Relaxed structures from a DFT study of the reaction BCl2* → BCl* + Cl* (decomposition of an adsorbed fragment; the group's Cl moves to a surface Si atom that is two bonds from its site, and its B atom bonds to a surface Ge atom that is two bonds from its site) at the two atoms of one dimer (Si-BCl2 and Si-Cl) on otherwise clean Si0.5Ge0.5(001)-2×1, strained to the lattice of Si (−2.0%)

They can include metastable forms and reference structures, such as a clean host or a free molecule. Learned potentials proposed many of the starting structures, and made any amorphous part.

A slab (BCl3Ge55H32Si57), relaxed in r2SCAN+rVV10 with the first 64 atoms held:
148
Lattice="15.3748 0 0 0 15.3748 0 0 0 25" pbc="T T F"
H 1.922 0.803 6.033
H 5.766 0.766 6
H 9.609 0.803 6.033
H 13.453 0.766 6
H 1.922 3.04 6.033
H 9.609 3.04 6.033
H 5.766 3.078 6
H 13.453 3.078 6
H 1.922 4.647 6.033
H 5.766 4.647 6.033
H 9.609 4.61 6
H 13.453 4.61 6
H 1.922 6.884 6.033
H 5.766 6.884 6.033
H 9.609 6.921 6
H 13.453 6.921 6
H 1.922 8.453 6
H 5.766 8.453 6
H 9.609 8.453 6
H 13.453 8.491 6.033
H 13.453 10.728 6.033
H 1.922 10.765 6
H 5.766 10.765 6
H 9.609 10.765 6
H 1.922 12.335 6.033
H 5.766 12.335 6.033
H 9.609 12.297 6
H 13.453 12.335 6.033
H 1.922 14.571 6.033
H 5.766 14.571 6.033
H 9.609 14.609 6
H 13.453 14.571 6.033
Si 1.922 1.922 7.018
Ge 5.766 1.922 7.018
Si 9.609 1.922 7.018
Ge 13.453 1.922 7.018
Si 1.922 5.766 7.018
Si 5.766 5.766 7.018
Ge 9.609 5.766 7.018
Ge 13.453 5.766 7.018
Ge 1.922 9.609 7.018
Ge 5.766 9.609 7.018
Ge 9.609 9.609 7.018
Si 13.453 9.609 7.018
Si 1.922 13.453 7.018
Si 5.766 13.453 7.018
Ge 9.609 13.453 7.018
Si 13.453 13.453 7.018
Si 0 1.922 8.424
Ge 3.844 1.922 8.424
Si 7.687 1.922 8.424
Ge 11.531 1.922 8.424
Ge 0 5.766 8.424
Si 3.844 5.766 8.424
Ge 7.687 5.766 8.424
Ge 11.531 5.766 8.424
Ge 0 9.609 8.424
Si 3.844 9.609 8.424
Si 7.687 9.609 8.424
Si 11.531 9.609 8.424
Ge 0 13.453 8.424
Ge 3.844 13.453 8.424
Si 7.687 13.453 8.424
Si 11.531 13.453 8.424
Si 7.666 0 9.791
Si 15.318 0.03 9.814
Ge 7.676 3.816 9.835
Si 11.603 3.845 9.831
Ge 15.33 3.815 9.845
Si 3.891 3.866 9.787
Ge 3.823 7.688 9.818
Ge 7.659 7.715 9.842
Ge 11.547 7.718 9.84
Si 15.345 7.687 9.825
Ge 3.879 11.504 9.834
Si 7.702 11.527 9.771
Si 11.564 11.532 9.778
Si 15.369 11.533 9.815
Ge 11.545 15.342 9.864
Ge 3.833 15.373 9.873
Si 1.848 0.029 11.148
Ge 1.977 3.814 11.145
Si 1.868 7.717 11.147
Si 1.909 11.511 11.12
Si 9.628 11.526 11.082
Ge 9.666 3.806 11.17
Si 9.6 7.724 11.16
Si 9.554 15.348 11.158
Si 13.466 0.007 11.303
Ge 5.747 3.837 11.311
Si 13.444 3.832 11.313
Ge 5.731 7.698 11.334
Ge 13.477 7.712 11.326
Ge 5.839 11.528 11.289
Ge 13.473 11.545 11.274
Ge 5.789 15.365 11.319
Si 1.923 1.896 12.526
Si 9.599 1.866 12.527
Ge 1.918 5.786 12.537
Ge 9.658 5.798 12.521
Si 1.91 9.63 12.472
Si 9.655 9.641 12.453
Ge 1.908 13.448 12.493
Si 9.593 13.41 12.461
Si 13.441 1.923 12.69
Si 13.489 9.642 12.746
Si 13.499 13.481 12.707
Ge 5.72 1.917 12.816
Ge 13.481 5.744 12.791
Ge 5.738 5.762 12.803
Ge 5.749 9.625 12.81
Ge 5.795 13.432 12.816
Ge 0.041 1.863 14.045
Si 0.103 9.542 14.006
Si 7.847 9.618 13.982
Si 3.678 9.709 14.041
Ge 11.462 9.697 14.024
Ge 11.472 13.32 13.984
Ge 7.787 1.766 14.123
Si 3.688 2.002 14.085
Ge 11.473 2.064 14.068
Ge 7.784 5.832 14.114
Si 0.095 5.906 14.122
Si 3.744 13.279 14.079
Si 7.844 13.53 14.077
Si 0.05 13.565 14.069
Ge 3.756 5.642 14.22
Ge 11.454 5.713 14.156
Si 2.798 7.703 14.819
Si 0.952 11.559 14.782
Si 8.787 11.561 14.84
Si 0.957 3.887 14.85
Ge 2.855 15.314 14.884
Ge 10.557 15.362 14.873
Ge 8.777 3.806 14.989
Si 10.89 7.747 15.262
Si 8.489 7.773 15.297
Si 0.572 7.762 15.521
Si 8.271 15.29 15.615
Si 11.072 3.85 15.662
Ge 3.226 11.493 15.668
Ge 11.063 11.53 15.697
Ge 0.474 15.366 15.692
Ge 3.217 3.748 15.756
B 7.521 8.104 17.016
Cl 11.629 7.832 17.201
Cl 6.03 7.252 17.37
Cl 8.085 9.337 18.117

A slab (BCl3Ge55H32Si57), relaxed in r2SCAN+rVV10 with the first 64 atoms held:
148
Lattice="15.3748 0 0 0 15.3748 0 0 0 25" pbc="T T F"
H 1.922 0.803 6.033
H 5.766 0.766 6
H 9.609 0.803 6.033
H 13.453 0.766 6
H 1.922 3.04 6.033
H 9.609 3.04 6.033
H 5.766 3.078 6
H 13.453 3.078 6
H 1.922 4.647 6.033
H 5.766 4.647 6.033
H 9.609 4.61 6
H 13.453 4.61 6
H 1.922 6.884 6.033
H 5.766 6.884 6.033
H 9.609 6.921 6
H 13.453 6.921 6
H 1.922 8.453 6
H 5.766 8.453 6
H 9.609 8.453 6
H 13.453 8.491 6.033
H 13.453 10.728 6.033
H 1.922 10.765 6
H 5.766 10.765 6
H 9.609 10.765 6
H 1.922 12.335 6.033
H 5.766 12.335 6.033
H 9.609 12.297 6
H 13.453 12.335 6.033
H 1.922 14.571 6.033
H 5.766 14.571 6.033
H 9.609 14.609 6
H 13.453 14.571 6.033
Si 1.922 1.922 7.018
Ge 5.766 1.922 7.018
Si 9.609 1.922 7.018
Ge 13.453 1.922 7.018
Si 1.922 5.766 7.018
Si 5.766 5.766 7.018
Ge 9.609 5.766 7.018
Ge 13.453 5.766 7.018
Ge 1.922 9.609 7.018
Ge 5.766 9.609 7.018
Ge 9.609 9.609 7.018
Si 13.453 9.609 7.018
Si 1.922 13.453 7.018
Si 5.766 13.453 7.018
Ge 9.609 13.453 7.018
Si 13.453 13.453 7.018
Si 0 1.922 8.424
Ge 3.844 1.922 8.424
Si 7.687 1.922 8.424
Ge 11.531 1.922 8.424
Ge 0 5.766 8.424
Si 3.844 5.766 8.424
Ge 7.687 5.766 8.424
Ge 11.531 5.766 8.424
Ge 0 9.609 8.424
Si 3.844 9.609 8.424
Si 7.687 9.609 8.424
Si 11.531 9.609 8.424
Ge 0 13.453 8.424
Ge 3.844 13.453 8.424
Si 7.687 13.453 8.424
Si 11.531 13.453 8.424
Si 7.666 0 9.791
Si 15.318 0.029 9.815
Ge 7.676 3.816 9.835
Si 11.603 3.845 9.831
Ge 15.329 3.815 9.845
Si 3.89 3.867 9.787
Ge 3.823 7.688 9.818
Ge 7.658 7.715 9.842
Ge 11.547 7.718 9.84
Si 15.345 7.686 9.825
Ge 3.879 11.504 9.834
Si 7.702 11.527 9.771
Si 11.564 11.532 9.778
Si 15.369 11.533 9.815
Ge 11.545 15.342 9.864
Ge 3.833 15.373 9.873
Si 1.848 0.027 11.148
Ge 1.976 3.812 11.145
Si 1.867 7.713 11.146
Si 1.909 11.51 11.12
Si 9.627 11.527 11.082
Ge 9.666 3.806 11.17
Si 9.599 7.724 11.161
Si 9.554 15.348 11.159
Si 13.466 0.009 11.303
Ge 5.746 3.836 11.311
Si 13.443 3.833 11.313
Ge 5.731 7.697 11.334
Ge 13.477 7.713 11.326
Ge 5.838 11.528 11.289
Ge 13.473 11.546 11.274
Ge 5.788 15.364 11.319
Si 1.922 1.894 12.524
Si 9.599 1.866 12.527
Ge 1.915 5.784 12.54
Ge 9.657 5.798 12.521
Si 1.908 9.628 12.47
Si 9.654 9.642 12.453
Ge 1.908 13.446 12.495
Si 9.593 13.41 12.462
Si 13.441 1.925 12.69
Si 13.488 9.644 12.746
Si 13.499 13.484 12.707
Ge 5.718 1.916 12.815
Ge 13.48 5.746 12.793
Ge 5.736 5.761 12.804
Ge 5.748 9.625 12.809
Ge 5.794 13.432 12.816
Ge 0.043 1.872 14.042
Si 0.103 9.551 14.003
Si 7.846 9.618 13.981
Si 3.676 9.705 14.039
Ge 11.461 9.698 14.024
Ge 11.472 13.319 13.985
Ge 7.786 1.766 14.122
Si 3.686 1.998 14.084
Ge 11.473 2.065 14.068
Ge 7.782 5.831 14.114
Si 0.091 5.915 14.127
Si 3.745 13.276 14.081
Si 7.844 13.53 14.078
Si 0.049 13.573 14.073
Ge 3.755 5.635 14.224
Ge 11.452 5.713 14.157
Si 2.8 7.699 14.821
Si 0.953 11.568 14.782
Si 8.786 11.56 14.84
Si 0.954 3.897 14.855
Ge 2.853 15.31 14.884
Ge 10.556 15.362 14.872
Ge 8.775 3.806 14.988
Si 10.887 7.748 15.262
Si 8.485 7.774 15.295
Si 0.574 7.771 15.522
Si 8.271 15.29 15.615
Ge 0.473 0.001 15.692
Si 11.07 3.85 15.662
Ge 3.225 11.488 15.668
Ge 11.062 11.531 15.699
Ge 3.214 3.742 15.758
B 7.524 8.099 17.019
Cl 11.622 7.835 17.203
Cl 6.056 7.218 17.397
Cl 8.07 9.355 18.103

A slab (BCl3Ge55H32Si57), relaxed in r2SCAN+rVV10 with the first 64 atoms held:
148
Lattice="15.3748 0 0 0 15.3748 0 0 0 25" pbc="T T F"
H 1.922 0.803 6.033
H 5.766 0.766 6
H 9.609 0.803 6.033
H 13.453 0.766 6
H 1.922 3.04 6.033
H 9.609 3.04 6.033
H 5.766 3.078 6
H 13.453 3.078 6
H 1.922 4.647 6.033
H 5.766 4.647 6.033
H 9.609 4.61 6
H 13.453 4.61 6
H 1.922 6.884 6.033
H 5.766 6.884 6.033
H 9.609 6.921 6
H 13.453 6.921 6
H 1.922 8.453 6
H 5.766 8.453 6
H 9.609 8.453 6
H 13.453 8.491 6.033
H 13.453 10.728 6.033
H 1.922 10.765 6
H 5.766 10.765 6
H 9.609 10.765 6
H 1.922 12.335 6.033
H 5.766 12.335 6.033
H 9.609 12.297 6
H 13.453 12.335 6.033
H 1.922 14.571 6.033
H 5.766 14.571 6.033
H 9.609 14.609 6
H 13.453 14.571 6.033
Si 1.922 1.922 7.018
Ge 5.766 1.922 7.018
Si 9.609 1.922 7.018
Ge 13.453 1.922 7.018
Si 1.922 5.766 7.018
Si 5.766 5.766 7.018
Ge 9.609 5.766 7.018
Ge 13.453 5.766 7.018
Ge 1.922 9.609 7.018
Ge 5.766 9.609 7.018
Ge 9.609 9.609 7.018
Si 13.453 9.609 7.018
Si 1.922 13.453 7.018
Si 5.766 13.453 7.018
Ge 9.609 13.453 7.018
Si 13.453 13.453 7.018
Si 0 1.922 8.424
Ge 3.844 1.922 8.424
Si 7.687 1.922 8.424
Ge 11.531 1.922 8.424
Ge 0 5.766 8.424
Si 3.844 5.766 8.424
Ge 7.687 5.766 8.424
Ge 11.531 5.766 8.424
Ge 0 9.609 8.424
Si 3.844 9.609 8.424
Si 7.687 9.609 8.424
Si 11.531 9.609 8.424
Ge 0 13.453 8.424
Ge 3.844 13.453 8.424
Si 7.687 13.453 8.424
Si 11.531 13.453 8.424
Si 7.679 0 9.788
Si 15.331 0.028 9.809
Ge 7.652 3.817 9.834
Si 11.581 3.843 9.833
Ge 15.322 3.815 9.846
Si 3.883 3.869 9.784
Ge 3.848 7.687 9.826
Ge 7.667 7.71 9.849
Ge 11.557 7.717 9.833
Si 15.364 7.686 9.814
Ge 3.87 11.501 9.832
Si 7.69 11.529 9.779
Si 11.544 11.533 9.783
Si 15.358 11.536 9.821
Ge 11.564 15.345 9.857
Ge 3.846 15.372 9.878
Si 1.858 0.027 11.148
Ge 1.97 3.814 11.144
Si 1.881 7.716 11.138
Si 1.901 11.512 11.121
Si 9.613 11.531 11.102
Si 9.577 15.36 11.144
Ge 9.637 3.8 11.172
Si 9.623 7.716 11.16
Si 13.485 0.01 11.295
Ge 5.725 3.85 11.316
Si 13.425 3.822 11.305
Ge 13.495 7.715 11.299
Ge 5.82 11.509 11.295
Ge 13.449 11.559 11.278
Ge 5.809 15.362 11.323
Ge 5.751 7.694 11.364
Si 1.921 1.895 12.522
Si 9.592 1.861 12.531
Ge 1.917 5.789 12.533
Ge 9.588 5.789 12.529
Si 1.904 9.627 12.465
Si 9.568 9.629 12.459
Ge 1.903 13.447 12.498
Si 9.58 13.44 12.462
Si 13.437 1.922 12.687
Si 13.509 9.639 12.721
Si 13.489 13.492 12.718
Ge 5.716 1.917 12.804
Ge 13.51 5.747 12.757
Ge 5.771 5.757 12.84
Ge 5.77 9.621 12.846
Ge 5.783 13.424 12.81
Ge 0.039 1.868 14.036
Si 0.105 9.545 14.005
Ge 11.467 9.571 13.961
Si 3.672 9.694 14.028
Ge 11.456 13.632 14.005
Ge 11.462 1.829 14.05
Si 3.686 1.993 14.079
Ge 7.767 2.005 14.137
Ge 11.491 5.811 14.117
Si 0.097 5.922 14.124
Si 7.854 9.694 14.056
Si 3.742 13.262 14.085
Si 7.832 13.315 14.062
Si 0.044 13.578 14.076
Ge 3.756 5.633 14.215
Ge 7.814 5.71 14.18
Si 0.949 3.895 14.845
Si 2.789 7.69 14.81
Si 0.942 11.569 14.783
Si 8.691 15.329 14.837
Si 10.516 3.821 14.88
Ge 10.504 11.589 14.87
Ge 2.861 15.303 14.884
Si 10.773 7.739 15.305
Si 8.38 7.76 15.305
Si 0.564 7.77 15.536
Si 8.222 11.511 15.561
Ge 0.479 0.004 15.692
Ge 10.973 0.011 15.712
Ge 3.206 3.743 15.749
Ge 3.213 11.469 15.663
Ge 8.273 3.832 15.793
Cl 5.702 7.878 17.064
B 7.464 7.933 17.081
Cl 11.653 7.835 17.179
Cl 8.267 8.161 18.605

A slab (BCl3Ge55H32Si57), relaxed in r2SCAN+rVV10 with the first 64 atoms held:
148
Lattice="15.3748 0 0 0 15.3748 0 0 0 25" pbc="T T F"
H 1.922 0.803 6.033
H 5.766 0.766 6
H 9.609 0.803 6.033
H 13.453 0.766 6
H 1.922 3.04 6.033
H 9.609 3.04 6.033
H 5.766 3.078 6
H 13.453 3.078 6
H 1.922 4.647 6.033
H 5.766 4.647 6.033
H 9.609 4.61 6
H 13.453 4.61 6
H 1.922 6.884 6.033
H 5.766 6.884 6.033
H 9.609 6.921 6
H 13.453 6.921 6
H 1.922 8.453 6
H 5.766 8.453 6
H 9.609 8.453 6
H 13.453 8.491 6.033
H 13.453 10.728 6.033
H 1.922 10.765 6
H 5.766 10.765 6
H 9.609 10.765 6
H 1.922 12.335 6.033
H 5.766 12.335 6.033
H 9.609 12.297 6
H 13.453 12.335 6.033
H 1.922 14.571 6.033
H 5.766 14.571 6.033
H 9.609 14.609 6
H 13.453 14.571 6.033
Si 1.922 1.922 7.018
Ge 5.766 1.922 7.018
Si 9.609 1.922 7.018
Ge 13.453 1.922 7.018
Si 1.922 5.766 7.018
Si 5.766 5.766 7.018
Ge 9.609 5.766 7.018
Ge 13.453 5.766 7.018
Ge 1.922 9.609 7.018
Ge 5.766 9.609 7.018
Ge 9.609 9.609 7.018
Si 13.453 9.609 7.018
Si 1.922 13.453 7.018
Si 5.766 13.453 7.018
Ge 9.609 13.453 7.018
Si 13.453 13.453 7.018
Si 0 1.922 8.424
Ge 3.844 1.922 8.424
Si 7.687 1.922 8.424
Ge 11.531 1.922 8.424
Ge 0 5.766 8.424
Si 3.844 5.766 8.424
Ge 7.687 5.766 8.424
Ge 11.531 5.766 8.424
Ge 0 9.609 8.424
Si 3.844 9.609 8.424
Si 7.687 9.609 8.424
Si 11.531 9.609 8.424
Ge 0 13.453 8.424
Ge 3.844 13.453 8.424
Si 7.687 13.453 8.424
Si 11.531 13.453 8.424
Si 7.684 0.001 9.785
Si 15.332 0.028 9.813
Ge 7.652 3.817 9.843
Si 11.586 3.843 9.826
Ge 15.303 3.813 9.836
Si 3.861 3.87 9.794
Si -0.001 7.687 9.827
Ge 3.86 7.69 9.807
Ge 7.687 7.716 9.836
Ge 11.574 7.716 9.849
Ge 3.85 11.505 9.842
Si 7.68 11.529 9.781
Si 11.544 11.531 9.771
Si 15.351 11.532 9.814
Ge 3.861 0 9.864
Ge 11.56 15.34 9.874
Si 1.878 0.034 11.123
Ge 1.931 3.819 11.149
Si 1.915 7.721 11.129
Si 1.876 11.515 11.136
Si 9.612 11.526 11.084
Ge 9.65 3.802 11.167
Si 9.622 7.723 11.163
Si 9.564 15.345 11.165
Ge 5.817 0 11.311
Ge 5.712 3.843 11.325
Si 13.42 3.819 11.306
Ge 5.768 7.707 11.324
Ge 13.515 7.701 11.339
Ge 5.804 11.538 11.307
Ge 13.444 11.533 11.261
Si 13.491 15.369 11.316
Si 1.927 1.888 12.51
Si 9.597 1.866 12.53
Ge 1.919 5.803 12.526
Ge 9.669 5.792 12.517
Si 1.907 9.617 12.474
Si 9.649 9.642 12.454
Si 9.584 13.405 12.47
Ge 1.902 13.474 12.485
Si 13.437 1.912 12.695
Si 13.489 9.638 12.746
Si 13.489 13.457 12.711
Ge 5.715 1.92 12.82
Ge 13.499 5.72 12.795
Ge 5.755 5.78 12.807
Ge 5.75 9.626 12.817
Ge 5.781 13.454 12.825
Ge 0.05 2.038 14.028
Si 3.677 9.514 14.047
Si 7.847 9.629 13.986
Si 0.104 9.7 14.008
Ge 11.46 9.698 14.02
Si 0.051 13.27 14.048
Ge 11.465 13.302 13.992
Si 3.676 1.781 14.074
Ge 7.785 1.774 14.126
Ge 11.47 2.058 14.071
Si 0.115 5.633 14.136
Ge 11.466 5.688 14.15
Ge 7.802 5.839 14.118
Si 7.833 13.542 14.086
Si 3.727 13.627 14.087
Ge 3.753 5.951 14.187
Si 0.962 7.686 14.811
Ge 2.818 11.576 14.846
Ge 2.823 3.843 14.916
Si 8.771 11.571 14.853
Ge 0.908 15.312 14.904
Ge 10.558 15.352 14.874
Ge 8.776 3.811 15.003
Si 10.903 7.729 15.236
Si 8.494 7.794 15.287
Si 0.522 11.483 15.53
Si 0.527 3.828 15.613
Si 3.164 7.806 15.616
Si 8.274 15.299 15.617
Ge 3.285 0.011 15.726
Si 11.076 3.841 15.671
Ge 11.053 11.519 15.709
Cl 11.635 7.818 17.184
B 7.882 7.916 17.191
Cl 7.749 9.482 17.961
Cl 7.538 6.477 18.116

A slab (BCl3Ge55H32Si57), relaxed in r2SCAN+rVV10 with the first 64 atoms held:
148
Lattice="15.3748 0 0 0 15.3748 0 0 0 25" pbc="T T F"
H 1.922 0.803 6.033
H 5.766 0.766 6
H 9.609 0.803 6.033
H 13.453 0.766 6
H 1.922 3.04 6.033
H 9.609 3.04 6.033
H 5.766 3.078 6
H 13.453 3.078 6
H 1.922 4.647 6.033
H 5.766 4.647 6.033
H 9.609 4.61 6
H 13.453 4.61 6
H 1.922 6.884 6.033
H 5.766 6.884 6.033
H 9.609 6.921 6
H 13.453 6.921 6
H 1.922 8.453 6
H 5.766 8.453 6
H 9.609 8.453 6
H 13.453 8.491 6.033
H 13.453 10.728 6.033
H 1.922 10.765 6
H 5.766 10.765 6
H 9.609 10.765 6
H 1.922 12.335 6.033
H 5.766 12.335 6.033
H 9.609 12.297 6
H 13.453 12.335 6.033
H 1.922 14.571 6.033
H 5.766 14.571 6.033
H 9.609 14.609 6
H 13.453 14.571 6.033
Si 1.922 1.922 7.018
Ge 5.766 1.922 7.018
Si 9.609 1.922 7.018
Ge 13.453 1.922 7.018
Si 1.922 5.766 7.018
Si 5.766 5.766 7.018
Ge 9.609 5.766 7.018
Ge 13.453 5.766 7.018
Ge 1.922 9.609 7.018
Ge 5.766 9.609 7.018
Ge 9.609 9.609 7.018
Si 13.453 9.609 7.018
Si 1.922 13.453 7.018
Si 5.766 13.453 7.018
Ge 9.609 13.453 7.018
Si 13.453 13.453 7.018
Si 0 1.922 8.424
Ge 3.844 1.922 8.424
Si 7.687 1.922 8.424
Ge 11.531 1.922 8.424
Ge 0 5.766 8.424
Si 3.844 5.766 8.424
Ge 7.687 5.766 8.424
Ge 11.531 5.766 8.424
Ge 0 9.609 8.424
Si 3.844 9.609 8.424
Si 7.687 9.609 8.424
Si 11.531 9.609 8.424
Ge 0 13.453 8.424
Ge 3.844 13.453 8.424
Si 7.687 13.453 8.424
Si 11.531 13.453 8.424
Si 7.675 0.002 9.785
Si 15.323 0.027 9.812
Ge 7.657 3.817 9.836
Si 11.584 3.842 9.834
Ge 15.324 3.815 9.846
Si 3.886 3.868 9.785
Ge 3.841 7.687 9.824
Ge 11.556 7.72 9.838
Si 15.358 7.688 9.82
Ge 3.865 11.502 9.829
Si 7.699 11.527 9.771
Si 11.558 11.533 9.781
Si 15.355 11.535 9.821
Ge 3.834 -0.001 9.875
Ge 7.671 7.712 9.85
Ge 11.558 15.343 9.86
Ge 1.972 3.813 11.144
Si 1.878 7.713 11.143
Si 1.899 11.508 11.12
Si 9.621 11.528 11.09
Si 9.565 15.355 11.146
Si 1.85 0.025 11.15
Ge 9.641 3.794 11.174
Si 9.621 7.717 11.17
Ge 5.801 0 11.31
Si 13.478 0.002 11.302
Ge 5.729 3.847 11.319
Si 13.429 3.824 11.306
Ge 13.49 7.729 11.313
Ge 5.826 11.513 11.275
Ge 13.457 11.559 11.29
Ge 5.748 7.683 11.353
Si 9.643 13.428 12.45
Si 1.925 1.894 12.524
Si 9.6 1.855 12.539
Ge 1.921 5.786 12.538
Ge 9.593 5.783 12.529
Si 1.907 9.625 12.469
Si 9.654 9.639 12.465
Ge 1.899 13.441 12.497
Si 13.44 1.922 12.684
Si 13.464 13.493 12.735
Ge 5.725 1.915 12.811
Ge 5.774 5.756 12.841
Ge 13.51 5.751 12.755
Ge 5.75 9.626 12.814
Si 13.487 9.646 12.751
Ge 5.759 13.429 12.778
Ge 0.041 1.872 14.035
Si 0.105 9.553 14.004
Si 7.846 9.611 13.998
Si 3.674 9.702 14.038
Ge 11.462 9.706 14.039
Si 7.816 13.428 14.02
Ge 11.431 13.48 14.034
Ge 11.474 1.824 14.06
Si 3.691 1.999 14.082
Ge 11.495 5.821 14.118
Si 0.097 5.925 14.126
Si 3.735 13.271 14.083
Si 0.036 13.577 14.073
Ge 7.777 2.007 14.154
Ge 3.763 5.635 14.219
Ge 7.817 5.704 14.176
Si 0.95 3.899 14.846
Si 2.8 7.693 14.82
Si 8.865 11.532 14.845
Si 0.945 11.576 14.785
Si 8.791 15.367 14.844
Si 10.531 3.823 14.878
Ge 2.858 15.313 14.883
Si 8.427 7.73 15.29
Si 10.824 7.78 15.284
Si 0.573 7.777 15.531
Ge 0.477 0.004 15.688
Ge 3.22 11.482 15.67
Ge 11.121 11.587 15.672
Ge 11.055 15.328 15.688
Ge 3.208 3.747 15.753
Ge 8.286 3.839 15.795
B 7.492 8.09 17.023
Cl 11.597 7.803 17.209
Cl 5.966 7.291 17.357
Cl 8.089 9.283 18.15

A slab (BCl3Ge55H32Si57), relaxed in r2SCAN+rVV10 with the first 64 atoms held:
148
Lattice="15.3748 0 0 0 15.3748 0 0 0 25" pbc="T T F"
H 1.922 0.803 6.033
H 5.766 0.766 6
H 9.609 0.803 6.033
H 13.453 0.766 6
H 1.922 3.04 6.033
H 9.609 3.04 6.033
H 5.766 3.078 6
H 13.453 3.078 6
H 1.922 4.647 6.033
H 5.766 4.647 6.033
H 9.609 4.61 6
H 13.453 4.61 6
H 1.922 6.884 6.033
H 5.766 6.884 6.033
H 9.609 6.921 6
H 13.453 6.921 6
H 1.922 8.453 6
H 5.766 8.453 6
H 9.609 8.453 6
H 13.453 8.491 6.033
H 13.453 10.728 6.033
H 1.922 10.765 6
H 5.766 10.765 6
H 9.609 10.765 6
H 1.922 12.335 6.033
H 5.766 12.335 6.033
H 9.609 12.297 6
H 13.453 12.335 6.033
H 1.922 14.571 6.033
H 5.766 14.571 6.033
H 9.609 14.609 6
H 13.453 14.571 6.033
Si 1.922 1.922 7.018
Ge 5.766 1.922 7.018
Si 9.609 1.922 7.018
Ge 13.453 1.922 7.018
Si 1.922 5.766 7.018
Si 5.766 5.766 7.018
Ge 9.609 5.766 7.018
Ge 13.453 5.766 7.018
Ge 1.922 9.609 7.018
Ge 5.766 9.609 7.018
Ge 9.609 9.609 7.018
Si 13.453 9.609 7.018
Si 1.922 13.453 7.018
Si 5.766 13.453 7.018
Ge 9.609 13.453 7.018
Si 13.453 13.453 7.018
Si 0 1.922 8.424
Ge 3.844 1.922 8.424
Si 7.687 1.922 8.424
Ge 11.531 1.922 8.424
Ge 0 5.766 8.424
Si 3.844 5.766 8.424
Ge 7.687 5.766 8.424
Ge 11.531 5.766 8.424
Ge 0 9.609 8.424
Si 3.844 9.609 8.424
Si 7.687 9.609 8.424
Si 11.531 9.609 8.424
Ge 0 13.453 8.424
Ge 3.844 13.453 8.424
Si 7.687 13.453 8.424
Si 11.531 13.453 8.424
Si 7.679 0.001 9.787
Si 15.331 0.029 9.809
Ge 7.654 3.818 9.834
Si 11.584 3.842 9.832
Ge 15.324 3.814 9.847
Si 3.883 3.868 9.783
Ge 3.848 7.688 9.826
Ge 7.668 7.71 9.85
Ge 11.557 7.717 9.834
Si 15.365 7.687 9.816
Ge 3.867 11.502 9.83
Si 7.69 11.529 9.778
Si 11.544 11.533 9.783
Si 15.356 11.535 9.822
Ge 11.565 15.345 9.856
Ge 3.846 15.373 9.877
Si 1.858 0.03 11.147
Ge 1.972 3.815 11.146
Si 1.882 7.719 11.141
Si 1.899 11.51 11.121
Si 9.613 11.531 11.101
Si 9.578 15.36 11.142
Ge 9.64 3.8 11.17
Si 9.623 7.719 11.162
Si 13.485 0.007 11.295
Si 13.426 3.82 11.306
Ge 5.725 3.85 11.314
Ge 13.494 7.714 11.301
Ge 5.816 11.512 11.29
Ge 13.446 11.554 11.281
Ge 5.809 15.363 11.322
Ge 5.751 7.695 11.364
Si 1.922 1.896 12.527
Si 9.594 1.86 12.528
Ge 1.923 5.792 12.532
Ge 9.599 5.788 12.528
Si 1.902 9.628 12.473
Si 9.562 9.632 12.46
Ge 1.902 13.448 12.492
Si 9.58 13.44 12.46
Si 13.437 1.919 12.688
Si 13.503 9.634 12.728
Si 13.487 13.489 12.717
Ge 5.717 1.919 12.802
Ge 13.512 5.745 12.759
Ge 5.775 5.757 12.839
Ge 5.764 9.627 12.84
Ge 5.784 13.426 12.807
Ge 11.462 1.824 14.05
Ge 0.037 1.857 14.042
Si 0.1 9.533 14.013
Ge 11.458 9.563 13.969
Si 3.674 9.704 14.036
Ge 11.455 13.628 14.003
Si 3.69 2.001 14.084
Ge 7.77 2.007 14.132
Ge 11.495 5.807 14.127
Si 0.104 5.911 14.12
Si 7.842 9.704 14.051
Si 3.739 13.271 14.078
Si 7.831 13.317 14.061
Si 0.046 13.567 14.069
Ge 3.76 5.642 14.214
Ge 7.822 5.703 14.175
Si 0.95 3.882 14.847
Si 2.8 7.7 14.824
Si 0.94 11.558 14.783
Si 8.691 15.331 14.834
Si 10.516 3.814 14.88
Ge 10.498 11.586 14.868
Ge 2.863 15.311 14.883
Si 10.753 7.728 15.312
Si 8.361 7.777 15.288
Si 0.57 7.758 15.537
Si 8.218 11.514 15.562
Ge 10.972 0.006 15.711
Ge 3.208 3.751 15.749
Ge 3.213 11.482 15.664
Ge 0.479 15.365 15.691
Ge 8.274 3.827 15.796
B 7.434 7.712 17.059
Cl 11.579 7.848 17.209
Cl 5.819 8.404 17.167
Cl 8.09 6.889 18.446
